KMgRhF6 (space group F-43m) by rev-vdW-DF2 => mass per unit volume 3.67 g cm⁻³, E_compound − E_competing phases 39 meV atom⁻¹